Computed values

A surface O atom (bonded to 2 Hf, and to Hf of the adsorbate; 1.4 Å below the adsorbate-free surface's top heavy atom) beside the adsorbed product of the step O-Hf(NEtMe)3* + H2O → O-Hf(NEtMe)2(OH)* + HNEtMe (earlier: Hf(NEtMe)4 binds at O-H and loses NEtMe as HNEtMe) on amorphous HfO2 with 6.7 OH groups/nm² (surface coverage 0.84 nm⁻²) was studied in r2SCAN on r2SCAN+rVV10 geometries (remark: one small patch, and a learned potential made the glass; the product may have lower forms), where its ground-state q_Bader(O) equals -1.31 e and its net Bader charge of the core-ionized oxygen atom, core-hole charge included equals -0.79 e.
Within r2SCAN, a scandium substitutional on zirconium next to a scandium substitutional on zirconium in monoclinic ZrO2 [P2_1/c, no. 14] (charge 0, atom: O with 1 O at 1.48 Å and 2 Sc at 2.10 to 2.26 Å, 2.1 Å from the defect) is found to have an O Bader charge q (ground state) of -0.70 e and a Bader charge difference Δq of O (defective minus pristine crystal) of 0.60 e.
Ca on Al's site next to Si on Al's site in α-Al2O3 [R-3c] (charge -2) was studied in r2SCAN, where its Bader atomic charge at a single O site (distance to defect centre: 1.1 Å) equals -1.65 e, its Bader atomic charge at a single O site (distance to defect centre: 1.9 Å) equals -1.69 e, its mean Bader charge per atom for 2 O atoms lying 2.5 Å from the defect center equals -1.67 e, its mean Bader charge per atom for 2 O atoms lying 2.6 Å from the defect center equals -1.64 e, its Bader atomic charge at a single Al site (distance to defect centre: 2.9 Å) equals 2.47 e and its Bader atomic charge at a single O site (distance to defect centre: 3.0 Å) equals -1.64 e.
A germanium substitutional on lanthanum next to a germanium substitutional on lanthanum in hexagonal La2O3 [P-3m1, no. 164] (charge 0, atom: O with 2 Ge at 1.82 to 2.07 Å and 2 La at 2.63 Å, 1.8 Å from the defect) was studied in r2SCAN, where its O Bader charge q (ground state) equals -1.35 e and its Bader charge difference Δq of O (defective minus pristine crystal) equals 0.02 e.